{"compound": "Cr₄CN₃", "space_group": "Cmmm", "method": "PBEsol", "remark": "not the ground state", "magnetization M [Bohr magnetons per atom]": 0.8}
{"compound": "CrPCl", "system": "sheet", "method": "LDA", "magnetization M [Bohr magnetons per atom]": 0.7}
{"compound": "NiFeB₂", "space_group": "Amm2", "method": "SCAN", "magnetization M [Bohr magnetons per atom]": 0.3}
{"compound": "PtNiCo₂Ge₂Si₂", "space_group": "Pmm2", "system": "1/1 superlattice", "method": "PBEsol", "magnetization M [Bohr magnetons per atom]": 0.1}
{"compound": "Bi2ScFeO6", "space_group": "R3", "system": "2 + 2 superlattice", "method": "AM05", "magnetization M [Bohr magnetons per atom]": 0.5}
{"compound": "TiMn₂Co₄Sb", "space_group": "P4/mmm", "system": "1/1 superlattice", "method": "PW91", "magnetization M [Bohr magnetons per atom]": 1.4}
{"compound": "Ni₂Pt₄CoFe", "space_group": "Pmmm", "system": "1/1 superlattice", "method": "LDA", "magnetization M [Bohr magnetons per atom]": 0.8}
{"compound": "Co₂CaSrO₄", "space_group": "P4/mmm", "system": "2/2 superlattice", "method": "WC", "magnetization M [Bohr magnetons per atom]": 0.5}